First-principles data

Calculations on the reaction O-H* + HfCl4 → O-HfCl3* + HCl at a full inhibitor layer of phenylphosphonic acid (bound by PhPO3H2 + OH* → PC6H5O3* + H* + H2O; 3.3 per nm²) on amorphous HfO2 with 6.7 OH per nm² (1.19 nm² cell, gas at 10 Pa) with transition-state theory on optB88-vdW//r²SCAN+rVV10 (remark: not checked against measurements; an unconfirmed saddle; one patch of a glass that a learned potential made; with estimated vibrations) yield a log10 of the site-normalised net rate (s⁻¹) at 150 °C, parallel reactions not considered of -0.4, a log10 of the site-normalised net rate (s⁻¹) at 250 °C, parallel reactions not considered of -0.6 and a log10 of the site-normalised net rate (s⁻¹) at 350 °C, parallel reactions not considered of -0.8.